First-principles data

[HSE06 on r²SCAN geometries] a-InGaZnO4 (low density, 4.75 g/cc), O atom (neighbours Zn at 1.86 Å (which has 4 O), Zn at 1.91 Å (4 O), In at 2.05 Å (3 O); 5.09 Å from the defect) at an O vacancy holding one H (charge 0; as H on metal; the missing O was bonded to 1 Ga and 2 Zn; nearest metals Ga at 1.7 Å, Zn at 2.8 Å, Zn at 2.8 Å, In at 3.0 Å and In at 3.6 Å) (remark: a learned potential made the glass; this form is never the stable one in HSE06): s-orbital spin population in the atom's PAW sphere = 0.007 electrons, p-projected spin density integrated over the atomic PAW sphere = 0.054 electrons